DFT results

ωB97M-V/SMD//B3LYP-D4 predicts that the aqueous cleavage of the Sn-O bond of Sn(CH3)(OH)2-OSn(OH)2CH3 (a cluster model of a tin-oxo resist) by acid hydrolysis with H3O⁺ (3 additional explicit water molecules, 1 M etchant, hydrolysis) (remark: this method missed its lab check; no saddle was found, so a constrained structure stands in for it; includes the metal's uptake of water; the metal may hold too few waters; forms with a further bridge, which can be much lower, were left out) has an electronic energy of the transition state relative to the separated reactants (Sn-O breaks) of -86.9 kJ/mol. ωB97M-V/SMD//B3LYP-D4 gives Si-Br bond cleavage in SiH(SiH3)2-Br (cluster model of halogen-etched Si) by aqueous OH⁻ (adduct-free direct pathway, 1 M etchant, 3 added explicit waters) (remark: this method missed its lab check; no saddle was found, so a constrained structure stands in for it) an electronic energy of the transition state relative to the separated reactants (Si-O forms, Si-Br breaks and H transfer) of -24.4 kJ/mol. ωB97M-V/SMD//B3LYP-D4 gives the aqueous oxidation of the Si-H bond of Si(BH3⁻)(SiH3)(OH)-H (a cluster model of silicon with boron) by H2O2 (microsolvated by 3 additional waters, 1 mol/L etchant, concerted oxidation) (remark: this method missed its lab check; probably too high, as this functional overestimates saddles with a long O-O bond) an electronic energy of the transition state relative to the separated reactants (Si-O forms, H-O forms, Si-H breaks, O-O breaks and 4 H transfers) of 93.0 kJ/mol. ωB97M-V/SMD//B3LYP-D4 gives the Ge(SiH3)(OH)2-SiH3 + H2O2 reaction in water (Ge–Si bond oxidation, cluster model of SiGe) (no further explicit waters, etchant at 1 mol/L, one-step oxidation) (remark: this method missed its lab check; probably too high, as this functional overestimates saddles with a long O-O bond) an electronic energy of the transition state relative to the separated reactants (Ge-O forms, Si-O forms, Ge-Si breaks, O-O breaks and H transfer) of 118.0 kJ/mol. ωB97M-V/SMD//B3LYP-D4 gives aqueous-phase oxidation by the HO2⁻ anion of the Ge–H bond in SiGe modeled as a GeH2(SiH3)–H cluster (microsolvated by 3 additional waters, 1 mol/L etchant, concerted oxidation) (remark: this method missed its lab check; probably too high, as this functional overestimates saddles with a long O-O bond) an electronic energy of the transition state relative to the separated reactants (Ge-O forms, H-O forms, Ge-H breaks and O-O breaks) of 98.1 kJ/mol. ωB97M-V/SMD//B3LYP-D4 predicts that the wet-etch reaction in which liquid water breaks the Si-Si bond of silicon modeled as a Si(SiH3)2(OH)-SiH3 cluster (no further explicit waters, etchant at 1 mol/L, direct path with no adduct) (remark: this method missed its lab check) has an electronic energy of the transition state relative to the separated reactants (Si-O forms, Si-Si breaks and H transfer) of 115.2 kJ/mol and an electronic energy of the product complex relative to the separated reactants of -95.6 kJ/mol. ωB97M-V/SMD//B3LYP-D4 gives oxidation by aqueous peracetic acid (PAA) of the Ge–Ge bond in germanium modeled as a Ge(GeH3)3–GeH3 cluster (microsolvated by 3 additional waters, 1 mol/L etchant, concerted oxidation) (remark: this method missed its lab check; probably too high, as this functional overestimates saddles with a long O-O bond) an electronic energy of the transition state relative to the separated reactants (2 Ge-O bonds form, Ge-Ge breaks and O-O breaks) of 98.6 kJ/mol. ωB97M-V/SMD//B3LYP-D4 predicts that Ge–Ge bond oxidation in GeH(GeH3)2-GeH3 (a germanium cluster model) by H2O2 in aqueous solution (microsolvated by 3 additional waters, 1 mol/L etchant, concerted oxidation) (remark: this method missed its lab check; probably too high, as this functional overestimates saddles with a long O-O bond) has an electronic energy of the transition state relative to the separated reactants (2 Ge-O bonds form, Ge-Ge breaks, O-O breaks and 4 H transfers) of 128.9 kJ/mol. ωB97M-V/SMD//B3LYP-D4 gives the aqueous cleavage of the Si-Cl bond of Si(SiH3)3-Cl (a cluster model of silicon after a halogen's etch) by F⁻ (no further explicit waters, etchant at 1 mol/L, direct path with no adduct) (remark: this method missed its lab check; no saddle was found, so a constrained structure stands in for it; with so few waters the separated reactants lie too high, so the etchant seems too reactive) an electronic energy of the transition state relative to the separated reactants (Si-F forms and Si-Cl breaks) of -8.5 kJ/mol. ωB97M-V/SMD//B3LYP-D4 predicts that the oxidation of Ge(SiH3)2(OH)-H (a cluster analogue of SiGe) at its Ge-H bond by ethaneperoxoic acid in aqueous media (microsolvated by 3 additional waters, 1 mol/L etchant, concerted oxidation) (remark: this method missed its lab check; probably too high, as this functional overestimates saddles with a long O-O bond) has an electronic energy of the transition state relative to the separated reactants (Ge-O forms, H-O forms, Ge-H breaks, O-O breaks and 2 H transfers) of 78.7 kJ/mol. ωB97M-V/SMD//B3LYP-D4 gives the aqueous oxidation of the Ge-Ge bond of GeH(GeH3)(SiH3)-GeH3 (a cluster model of SiGe) by HO2⁻ (microsolvated by 3 additional waters, 1 mol/L etchant, concerted oxidation) (remark: this method missed its lab check; probably too high, as this functional overestimates saddles with a long O-O bond) an electronic energy of the transition state relative to the separated reactants (2 Ge-O bonds form, Ge-Ge breaks and O-O breaks) of 65.7 kJ/mol. ωB97M-V/SMD//B3LYP-D4 predicts that hydrolytic Nb–N bond cleavage with H3O⁺ in acidic aqueous solution (oxidised niobium nitride surface modelled as a NbO(OH)2-NHNbO(OH)2 cluster) (3 additional explicit water molecules, 1 M etchant, hydrolysis) (remark: this method missed its lab check; no saddle was found, so a constrained structure stands in for it; includes the metal's uptake of water; the metal may hold too few waters; forms with a further bridge, which can be much lower, were left out) has an electronic energy of the transition state relative to the separated reactants (Nb-N breaks) of -110.8 kJ/mol. ωB97M-V/SMD//B3LYP-D4 predicts that Ge–Te bond cleavage in GeH2(OH)-TeGeH3 (a cluster model of GeTe) by HBr in aqueous solution (adduct-free direct pathway, 1 M etchant as a preformed complex, 3 added explicit waters) (remark: this method missed its lab check; the vibrations don't confirm a saddle) has an electronic energy of the transition state relative to the separated reactants (Ge-Br forms and Ge-Te breaks) of 3.3 kJ/mol. ωB97M-V/SMD//B3LYP-D4 gives the Ge(GeH3)2(OH)-H + H2O2 reaction (Ge–H oxidation, aqueous, Ge cluster model) (microsolvated by 3 additional waters, 1 mol/L etchant, concerted oxidation) (remark: this method missed its lab check; probably too high, as this functional overestimates saddles with a long O-O bond) an electronic energy of the transition state relative to the separated reactants (Ge-O forms, H-O forms, Ge-H breaks, O-O breaks and H transfer) of 103.8 kJ/mol. ωB97M-V/SMD//B3LYP-D4 gives the GeH(GeH3)2-H + H2O2 reaction (Ge–H oxidation, aqueous, Ge cluster model) (microsolvated by 2 additional waters, 1 mol/L etchant, concerted oxidation) (remark: this method missed its lab check; probably too high, as this functional overestimates saddles with a long O-O bond) an electronic energy of the transition state relative to the separated reactants (Ge-O forms, H-O forms, Ge-H breaks, O-O breaks and 3 H transfers) of 120.5 kJ/mol.